When substitutional Mn on the Co site at the coincidence-site interface of Si-terminated CoSi₂(111) and Ta-terminated WC-structured TaN(0001) (solute coverage 1 atom per 0.86 nm², 7:12 coincidence cell, 10.9° rotation, TaN strained -2.2% and -2.2%) is calculated with r²SCAN (remark: not checked against measurements; an idealized interface, with no sites tried inside the TaN; the conductor would break within itself first), the free-surface segregation energy from a substitutional site in bulk CoSi2 (negative if bound) (solute on the CoSi2 fracture surface) is -0.53 eV.